DFT results

non-crystalline In-Zn oxide of metal composition In:Zn = 1:3, Zn atom (bonded to 5 O; to 4 O without the defect; 2.68 Å from the defect) at interstitial H (charge -1; as a hydroxyl; nearest metals Zn at 2.0 Å, Zn at 2.2 Å, Zn at 2.6 Å, In at 2.6 Å and Zn at 2.7 Å) | r2SCAN meta-GGA (remark: not checked against measurements; a learned potential made the glass; it may ionize in a larger cell; metals trap two of the electrons, and in HSE06 such forms are almost never as stable as charge +1; without the cell's charged background, about 0.2 eV higher per unit of positive charge; with the core hole its sign may differ) | initial-state contribution to the Zn 1s binding energy shift from the average over Zn atoms in the defect-free film -0.02 eV | initial-state Zn 1s core-level binding energy shift relative to the same atom in the defect-free structure -0.18 eV